Computed values

Q: What does HSE06 on r2SCAN+rVV10 geometries give for the (101̄0) 180° domain wall in wurtzite Al₀.₈₃₃Mg₀.₀₈₃Hf₀.₀₈₃N (IDB* (zigzag) domain wall, one random supercell of 216 sites, no configurational averaging) (remark: not checked against measurements)?
A: The wall energy is 203 mJ/m².

Task: estimate the HSE06 on r2SCAN+rVV10 geometries result for the 180° domain wall on (010) in polar orthorhombic (Pca21) HfO2 (with the tetragonal pattern reversed and the polar layers shifted by half a cell, at -3% biaxial strain across the polar axis) (remark: not checked against measurements; the cell's two walls differ).
Answer: wall energy 312.5 mJ/m² and barrier for the whole wall to move one step (with oxygen staying in its cation tetrahedron) 304.3 mJ/m²

Q: What does HSE06 on r2SCAN+rVV10 geometries give for the (101̄0) 180° domain wall in wurtzite AlN (IDB* zigzag inversion domain boundary, +3% biaxial strain perpendicular to the c axis) (remark: not checked against measurements)?
A: The wall energy is 213.3 mJ/m² and the barrier for the whole wall to move one step is 380.9 mJ/m².

Q: What does LDA on r2SCAN+rVV10 geometries give for the 180° (010) wall between ferroelectric domains of Pca21 orthorhombic Hf₀.₈₂₁Y₀.₀₈₉Nb₀.₀₈₉O₂ (Pbca-type wall with reversal of the tetragonal pattern, polar layer facing polar layer, one random supercell of 168 sites) (remark: not checked against measurements)?
A: The wall energy is -42 mJ/m² and the mean barrier for the wall to move one step, held flat (with oxygen crossing the cation plane) is 276 mJ/m².

Q: What does LDA on r2SCAN+rVV10 geometries give for the 180° domain wall on (21-30) in wurtzite ZnO (an IDB* with a kink every 2½ cells, whose step moves those kinks, at +4% biaxial strain across the polar axis) (remark: not checked against measurements)?
A: The wall energy is 154.3 mJ/m² and the barrier for the whole wall to move one step is 48.7 mJ/m².

Q: What does r2SCAN+rVV10 give for the 180° domain wall on (010) in polar orthorhombic (Pca21) ZrO2 (with the tetragonal pattern reversed and the polar layers in register, which is locally Pbca, strained across the polar axis by -1.5% along a and 0% along b) (remark: not checked against measurements)?
A: The wall energy is -33.7 mJ/m², the barrier for the whole wall to move one step (with oxygen staying in its cation tetrahedron) is 422.5 mJ/m², the field that removes the barrier for the whole wall to move at 0 K (with oxygen staying in its cation tetrahedron) is 27 MV/cm, the change in polarization across the wall (with oxygen staying in its cation tetrahedron) is 112.0 μC/cm² and the expansion across the wall is -3 pm.

Task: estimate the r2SCAN+rVV10 result for the (112̄0) 180° domain wall in wurtzite Al₀.₅₈₃Sc₀.₂₀₈Y₀.₂₀₈N (a-plane (armchair) inversion domain boundary, one random occupation of 240 lattice sites) (remark: not checked against measurements).
Answer: wall energy 181 mJ/m² and mean barrier for the wall to move one step, held flat 134 mJ/m²

Q: What does PBEsol give for a 90° (011) domain wall with head-to-tail polarization in ferroelectric Pca2_1 Hf₀.₅Zr₀.₅O₂ (a twin that exchanges b and c, by the operation (-a,c,b), cations ordered in planes that alternate along a) (remark: not checked against measurements)?
A: The wall energy is 525.1 mJ/m², the barrier for the whole wall to move one step (with oxygen staying in its cation tetrahedron) is 130.5 mJ/m² and the change in polarization across the wall (with oxygen staying in its cation tetrahedron) is 77.2 μC/cm².

Q: What does PBEsol give for the 180° (110) wall between ferroelectric domains of Pca21 orthorhombic Zr₀.₇₅Hf₀.₂₅O₂ (a twin that exchanges a and b, by the operation (b,-a,-c), cations ordered with one Hf in each 12-atom cell) (remark: not checked against measurements; the cell's two walls differ)?
A: The wall energy is 488.3 mJ/m² and the barrier for the whole wall to move one step (with oxygen staying in its cation tetrahedron) is 60.9 mJ/m².

Q: What does r2SCAN+rVV10 give for the (112̄0) 180° domain wall in wurtzite CdSe (inversion domain boundary running along the armchair direction) (remark: not checked against measurements)?
A: The wall energy is 125.9 mJ/m², the barrier for the whole wall to move one step is 93.1 mJ/m², the field that removes the barrier for the whole wall to move at 0 K is 19 MV/cm and the change in polarization across the wall is 98.0 μC/cm².

Task: estimate the PBEsol on r2SCAN+rVV10 geometries result for the 180° (010) wall between ferroelectric domains of Pca21 orthorhombic Hf₀.₃₇₅Zr₀.₆₂₅O₂ (tetragonal component conserved, polar layers matched across the boundary, one sample of random alloy disorder on 216 sites) (remark: not checked against measurements).
Answer: wall energy 333 mJ/m² and mean barrier for the wall to move one step, held flat (with oxygen staying in its cation tetrahedron) 31 mJ/m²

Q: What does r2SCAN+rVV10 give for the 180° domain wall on (11-20) in wurtzite SiC (the armchair inversion boundary, at -4% biaxial strain across the polar axis) (remark: not checked against measurements)?
A: The wall energy is 658.7 mJ/m², the barrier for the whole wall to move one step is 728.8 mJ/m², the field that removes the barrier for the whole wall to move at 0 K is 46 MV/cm and the change in polarization across the wall is 420.6 μC/cm².

Task: estimate the HSE06 on r2SCAN+rVV10 geometries result for the (213̄0) 180° domain wall in wurtzite Al₀.₈₃₃Ga₀.₁₆₇N (array of kinks spaced 2.5 cells apart on an IDB*, wall moves as the kinks move, one random distribution of the atoms over 216 sites) (remark: not checked against measurements).
Answer: wall energy 302 mJ/m²

Task: estimate the r2SCAN+rVV10 result for the (213̄0) 180° domain wall in wurtzite Al₀.₅₀₀Sc₀.₅₀₀N (array of kinks spaced 2.5 cells apart on an IDB*, wall moves as the kinks move, one random distribution of the atoms over 216 sites) (remark: not checked against measurements).
Answer: wall energy 165 mJ/m²

Q: What does LDA on r2SCAN+rVV10 geometries give for the (101̄0) 180° domain wall in wurtzite Ga₀.₈₃₃B₀.₁₆₇N (IDB* (zigzag) domain wall, one random supercell of 216 sites, no configurational averaging) (remark: not checked against measurements)?
A: The wall energy is 373 mJ/m² and the mean barrier for the wall to move one step, held flat is 607 mJ/m².

Task: estimate the PBEsol on r2SCAN+rVV10 geometries result for the 180° (010) wall between ferroelectric domains of Pca21 orthorhombic Zr₀.₈₇₅Ce₀.₁₂₅O₂ (Pbca-type wall with reversal of the tetragonal pattern, polar layer facing polar layer, one random supercell of 168 sites) (remark: not checked against measurements).
Answer: wall energy -17 mJ/m² and mean barrier for the wall to move one step, held flat (with oxygen crossing the cation plane) 235 mJ/m²

Q: What does PBEsol give for the (112̄0) 180° domain wall in wurtzite BN (armchair inversion domain boundary, -4% biaxial strain perpendicular to the c axis) (remark: not checked against measurements)?
A: The wall energy is 1127.2 mJ/m², the barrier for the whole wall to move one step is 1059.8 mJ/m² and the change in polarization across the wall is 458.7 μC/cm².

Task: estimate the HSE06 on r2SCAN+rVV10 geometries result for the (112̄0) 180° domain wall in wurtzite Ga₀.₅₀₀Sc₀.₅₀₀N (a-plane (armchair) inversion domain boundary, one random occupation of 240 lattice sites) (remark: not checked against measurements).
Answer: wall energy 175 mJ/m² and mean barrier for the wall to move one step, held flat 104 mJ/m²

Task: estimate the r2SCAN on r2SCAN+rVV10 geometries result for the (112̄0) 180° domain wall in wurtzite Al₀.₉₅₈La₀.₀₄₂N (a-plane (armchair) inversion domain boundary, one random occupation of 240 lattice sites) (remark: not checked against measurements).
Answer: wall energy 255 mJ/m² and mean barrier for the wall to move one step, held flat 284 mJ/m²

Q: What does r2SCAN on r2SCAN+rVV10 geometries give for the (112̄0) 180° domain wall in wurtzite Al₀.₉₁₇La₀.₀₈₃N (a-plane (armchair) inversion domain boundary, one random occupation of 240 lattice sites) (remark: not checked against measurements)?
A: The wall energy is 219 mJ/m² and the mean barrier for the wall to move one step, held flat is 275 mJ/m².

Task: estimate the r2SCAN+rVV10 result for the (101̄0) 180° domain wall in wurtzite MgS (IDB* in the zigzag configuration) (remark: not checked against measurements).
Answer: wall energy 90.6 mJ/m², barrier for the whole wall to move one step 190.9 mJ/m², field that removes the barrier for the whole wall to move at 0 K 21 MV/cm and change in polarization across the wall 109.3 μC/cm²

Task: estimate the PBEsol result for the 180° (100) domain wall of tetragonal PbTiO₃ (biaxially strained by +1% in the plane perpendicular to the polarization) (remark: not checked against measurements).
Answer: wall energy 172.7 mJ/m², barrier for the whole wall to move one step 94.0 mJ/m² and change in polarization across the wall 183.4 μC/cm²

Task: estimate the LDA on r2SCAN+rVV10 geometries result for the (213̄0) 180° domain wall in wurtzite Ga₀.₇₅₀Sc₀.₂₅₀N (array of kinks spaced 2.5 cells apart on an IDB*, wall moves as the kinks move, one random distribution of the atoms over 216 sites) (remark: not checked against measurements).
Answer: wall energy 280 mJ/m²

Task: estimate the r2SCAN+rVV10 result for the 180° (100) domain wall of tetragonal PbTi₀.₆₆₇Zr₀.₃₃₃O₃ (one random 180-site configuration) (remark: not checked against measurements; the walls aren't all flat).
Answer: wall energy 150 mJ/m²

Q: What does HSE06 on r2SCAN+rVV10 geometries give for the (213̄0) 180° domain wall in wurtzite GaN (kinked IDB*, kink spacing 2½ cells, migrating by kink motion, +1% biaxial strain perpendicular to the polar axis) (remark: not checked against measurements)?
A: The wall energy is 333.5 mJ/m² and the barrier for the whole wall to move one step is 193.4 mJ/m².

Q: What does r2SCAN give for the 180° domain wall on (11-20) in R3c LiTaO3 (the Y wall, at -3% biaxial strain across the polar axis) (remark: not checked against measurements)?
A: The wall energy is 98 mJ/m², the barrier for the whole wall to move one step is 48.3 mJ/m² and the change in polarization across the wall is 137.3 μC/cm².

Q: What does PBEsol give for the 180° domain wall on (21-30) in wurtzite InN (an IDB* with a kink every 2½ cells, whose step moves those kinks, at +2% biaxial strain across the polar axis) (remark: not checked against measurements; one structure has almost no gap)?
A: The wall energy is 205.6 mJ/m² and the barrier for the whole wall to move one step is 104.2 mJ/m².

Task: estimate the LDA on r2SCAN+rVV10 geometries result for a 180° domain wall lying on (112̄0) in R3c LiNb₀.₇₅₀Ta₀.₂₅₀O₃ (the Y wall, one random arrangement of 220 sites) (remark: not checked against measurements).
Answer: wall energy 104 mJ/m² and mean barrier for the wall to move one step, held flat 26 mJ/m²

Q: What does LDA on r2SCAN+rVV10 geometries give for the 180° domain wall on (10-10) in wurtzite Ga0.870B0.130N (the zigzag inversion boundary IDB*, one random arrangement of 216 sites) (remark: not checked against measurements)?
A: The wall energy is 357 mJ/m² and the mean barrier for the wall to move one step, held flat is 631 mJ/m².

Task: estimate the HSE06 on r2SCAN+rVV10 geometries result for the (112̄0) 180° domain wall in wurtzite GaP (armchair inversion domain boundary, -3% biaxial strain perpendicular to the c axis) (remark: not checked against measurements).
Answer: wall energy 339.1 mJ/m² and barrier for the whole wall to move one step 344.7 mJ/m²

Task: estimate the PBEsol on r2SCAN+rVV10 geometries result for the (101̄0) 180° domain wall in wurtzite Zn₀.₉₁₇Mg₀.₀₈₃O (IDB* (zigzag) domain wall, one random supercell of 216 sites, no configurational averaging) (remark: not checked against measurements).
Answer: wall energy 162 mJ/m² and mean barrier for the wall to move one step, held flat 230 mJ/m²

Q: What does LDA on r2SCAN+rVV10 geometries give for the 180° (100) domain wall of tetragonal KNbO₃ (biaxially strained by -2% in the plane perpendicular to the polarization) (remark: not checked against measurements)?
A: The wall energy is 26.8 mJ/m².